Calculated properties

CoCuF₈ in C2/c, no. 15 by r2SCAN meta-GGA -> magnetic moment per atom 0.2 μ_B/atom
Cu2TiO5 in P1 by r2SCAN meta-GGA -> magnetic moment per atom 0.0 μ_B/atom
RuSr₃Sb₃ in C2/m, no. 12 by r2SCAN meta-GGA -> magnetic moment per atom 0.0 μ_B/atom
BaNi2HfO6 in P1 by r2SCAN+U -> magnetic moment per atom 0.0 μ_B/atom
ScCr2Zn in P4mm by r2SCAN meta-GGA -> magnetic moment per atom 0.0 μ_B/atom
SrBiMnFeO5 in P4/nmm by r2SCAN meta-GGA -> magnetic moment per atom 0.0 μ_B/atom
AgSbTe3 in C2 by HSE06+D3 -> magnetic moment per atom 0.0 μ_B/atom
PbMgCd₄O₈H₆F₄ in Pm, no. 6 by r2SCAN+rVV10 -> magnetic moment per atom 0.0 μ_B/atom
Cr₂SrLi₂Se₅ in C2/m, no. 12 by r2SCAN meta-GGA (remark: the magnetic order is undecided) -> magnetic moment per atom 0.6 μ_B/atom
SrCoSb2S5 in P21 by r2SCAN meta-GGA -> magnetic moment per atom 0.0 μ_B/atom
ZnSeF₆ in P1̄, no. 2 by r2SCAN+rVV10 -> magnetic moment per atom 0.0 μ_B/atom
SnAuMnNbSi in C2/m, no. 12 by r2SCAN meta-GGA -> magnetic moment per atom 0.0 μ_B/atom
Sn₂BeN₂ in P2₁, no. 4 by r2SCAN+rVV10 -> magnetic moment per atom 0.0 μ_B/atom
CoGeS4 in C2/m by r2SCAN+rVV10 -> magnetic moment per atom 0.0 μ_B/atom
InScBa₃N₄ in P4/nmm, no. 129 by r2SCAN meta-GGA -> magnetic moment per atom 0.0 μ_B/atom
Sn₃AlAg₂Ge₃ in Pmma, no. 51 by r2SCAN meta-GGA -> magnetic moment per atom 0.0 μ_B/atom